Simulation summary

1. gaseous CFCl2, name: dichlorofluoromethyl radical: ωB97X-D3(BJ) harmonic frequency ω_1 (of 6 modes, lowest first) 288 cm-1, harmonic frequency ω_2 (of 6 modes, lowest first) 388 cm-1, harmonic frequency ω_3 (of 6 modes, lowest first) 458 cm-1, harmonic frequency ω_4 (of 6 modes, lowest first) 620 cm-1, harmonic frequency ω_5 (of 6 modes, lowest first) 963 cm-1, harmonic frequency ω_6 (of 6 modes, lowest first) 1198 cm-1